Calculated properties

Compound	Symmetry	System	Method	Remark	Result
reactant complex of the gas-phase protolysis MnCp2 + CH3CH2OH → Mn(CH3CH2O)Cp + CpH	-	sextet	ωB97X-D3(BJ)	a ground state's spin is unsure	entropy at 298 K and 1 bar relative to the separated reactants -153.2 J/(mol K)
C	Fd-3m, no. 227	sulfur-sulfur pair (S_C–S_C), charge -1, spin 1/2, about Cs symmetry, nucleus: C with 4 C at 1.43 to 1.60 Å and 1 S at 2.08 Å, 2.08 Å from the atom with the most spin	PBEsol on HSE06 geometries	-	isotropic ¹³C hyperfine coupling a 38.3 MHz; axial ¹³C hyperfine coupling b (A∥ = a + 2b) 0.84 MHz; net spin on the atom (in its Voronoi cell) 0.013 electrons
initially bare hexagonal La2O3(0001), after adsorbing 0.8 HCl per nm²	-	1.20 nm² cell	r2SCAN+rVV10	-	shift of the vacuum level from the unmodified surface (against the potential deep in the slab) 0.43 eV
8-formula-unit CaTiO3 perovskite supercell with 2 Nd substituted for Ca and 2 Al for Ti	-	one stress-free SQS supercell, Pm symmetry, a_pc ≤ b_pc ≤ c_pc	r2SCAN+rVV10	not checked against measurements; the perovskite cell's tilts and polarity may come from its cation order	mean bond angle at the anions that join octahedra 156.8 degrees; largest deviation of a cell angle from 90° 0.6 degrees
the reaction Ir(CH2CHCH)(CO)3* → Ir(CO)3* + CH2CHCH* on Ir(211)	-	-	harmonic transition-state theory on rev-vdW-DF2	this method missed its lab check on barriers	log10 of the forward rate constant in s⁻¹ (200 °C) 10.4; log10 of the forward rate constant in s⁻¹ (300 °C) 10.8; log10 of the forward rate constant in s⁻¹ (400 °C) 11.1; log10 of the backward rate constant in s⁻¹ (300 °C, per site at unit coverages) -3.5
GeS2 (amorphous)	-	reaction S-S + HCl → S-Cl + H-S of one molecule with one S-S bond, at a single 2.05 Å bond chosen to give a low transition state, with the attacked S bonded to 1 S and 1 Ge and the departing S bonded to 1 S and 1 Ge at 100° to the bond	PBE0-D3(BJ) on r2SCAN+rVV10 geometries	not checked against measurements; a learned potential made the glass	energy of the molecule beside the bond before it reacts (relative to the free gas and the empty glass) -0.21 eV
MoF6 adsorbed at the hydroxylated (111) facet of bixbyite-structured In2O3 bearing 3.4 bridging OH groups per nm²	-	coverage 0.56 per nm², reacted: split into MoOF5 (with O from the surface, on In) and F (on In), 1 Mo-F bond opened	RPBE-D3//r2SCAN+rVV10	not checked against measurements; other products may be lower	reactive adsorption energy from the gas (negative if exothermic) -2.57 eV
Ni	Fm-3m, no. 225	-	r2SCAN on rescaled PBEsol geometries	not checked against measurements	bulk ballistic conductance per area at 300 K (along [10-1]) 1.70 ×10¹⁵ S/m²
Si dangling bond backed by three C near the nitrided SiO2/4H-SiC interface on the polar faces	-	0.7 Å into the 4H-SiC from interface 1, the Si face, (0001), of 4H-SiC against nitrided SiO2, total charge -1, reaction: Si-H + H in a bond of the channel → bare Si + H2	HISS	one path at one site in one model; the bonds that change differ from those named; only one step of a longer route, starting from an intermediate; the same calculation in HSE06 missed its lab check	forward barrier 1.66 eV; reverse barrier 0.86 eV; reaction energy (final less initial state) 0.80 eV
hafnon (HfSiO4)	-	titanium-vacancy pair (Ti_Hf–V_Si), charge -1, spin 1/2, about C2v symmetry, nucleus: Si with 4 O at 1.62 to 1.64 Å, 4.28 Å from the atom with the most spin, mean of 2 alike	HSE06 hybrid DFT	the isotropic part lacks core polarization	principal ²⁹Si hyperfine value (smallest in size) 0.37 MHz; principal ²⁹Si hyperfine value (middle in size) 0.74 MHz; principal ²⁹Si hyperfine value (largest in size) 0.78 MHz
h-BN	-	carbon-oxygen pair (C_N–O_N), at the measured lattice, charge 0, atom: C with 3 B at 1.43 to 1.48 Å, part of the defect	PBEsol ΔSCF on r2SCAN geometries	such values missed their lab check	core-level C 1s binding-energy shift (relative to C on N's site at charge -1) 1.32 eV
amorphous GaF3	-	reaction Ga* + 3 F* + 2 Zn(C2H5)2(g) → Ga vacancy + GaF(C2H5)2(g) + 2 ZnF(C2H5)(g) at a top Ga atom (originally bonded to 5 F), 1.39 nm² cell	RPBE//r2SCAN+rVV10	r2SCAN+rVV10 missed its lab check on which materials etch; one site of one small amorphous model	overall reaction energy per atom removed 0.82 eV